D019 Ti3In, zinc substitutional on indium, 1-in-6 replacement
functional: PBEsol+DMFT
max. long-lived d moment (PM state): 0.272 Bohr magnetons
maximum instantaneous local moment of a d shell: 1.701 Bohr magnetons

B1 hafnium carbide, silver substitutional on hafnium, 1-in-16 replacement
functional: PET-OMat-S (machine-learned potential)
energy of substitution: 6.87 eV

rhombohedral Ga7AlP2Sb6 (R3m, #160)
functional: PET-MAD-S 1.6 (machine-learned potential)
formation enthalpy: -0.26 eV/atom

MnSn2O2Cl2, tellurium substitutional on chlorine in a sheet, 1-in-10 replacement
functional: HSE
remark: not the ground state
E_vac − E_CBM: 4.95 eV

cubic HfPtCuIn (F-43m, #216)
functional: BEEF-vdW
near-Fermi-level density of states (DOS, window half-width ≈ 0.4 eV): 0.363 states/eV per atom

C-type yttrium oxide, cadmium substitutional on yttrium (site 1 of 2), 1-in-16 replacement
functional: r²SCAN+D3(BJ)
energy of substitution: 8.62 eV

rhombohedral BaTl2Cr2O8 (R-3m, #166), neutral interstitial barium, 26-atom cell, chemical potentials of the pure elements
functional: r²SCAN
remark: doubtful
energy of formation: -0.45 eV

A15 V3Pd (Pm-3n, #223), zinc substitutional on vanadium, with 16.7% zinc
functional: PBEsol+SOC
near-Fermi-level density of states (DOS, window half-width ≈ 0.4 eV): 1.087 states/eV per atom

trigonal Zr2Ni3CuGa2(11-20) slab (P3m1, #156), slab thickness = 10.2 Å
functional: r²SCAN+rVV10
remark: doubtful: it includes the strain energy of another functional's geometry
E_surf: 2.32 J/m^2

rhombohedral Ti2AlC(11-20) slab (R3m, #160), slab thickness = 7.6 Å
functional: DFT-LDA
near-Fermi-level density of states (DOS, window half-width ≈ 0.2 eV): 0.805 states/eV per atom

clausthalite (lead selenide), neutral missing selenium atom, calculated in a cell of 32 atoms
functional: GGA-PBEsol
remark: doubtful: the moment doesn't fit the electron count, so bands are partly filled on this k-mesh
total magnetization of the cell: 0.750 Bohr magnetons
largest local spin magnetic moment μ_spin: 0.043 Bohr magnetons

orthorhombic Ba2SnBi2 (Immm, #71)
functional: HSE
remark: doubtful: it includes the strain energy of another functional's geometry
formation enthalpy: -0.81 eV/atom

cubic Cs2KIrH6 (Fm-3m, #225)
functional: r²SCAN
formation enthalpy: -0.44 eV/atom

MoPt3 (I4/mmm), (100) surface, 7.7 Å film
functional: BLYP
near-Fermi-level density of states (DOS, window half-width ≈ 0.2 eV): 0.867 states/eV per atom

monoclinic Bi2Si2O7(110) slab (C2/m, #12), slab thickness = 16.7 Å
functional: GGA-PBEsol
E_vac − E_CBM: 3.73 eV

rhombohedral Sc4RuCu2Zn (R-3m, #166)
functional: r²SCAN+rVV10
near-Fermi-level density of states (DOS, window half-width ≈ 0.4 eV): 0.625 states/eV per atom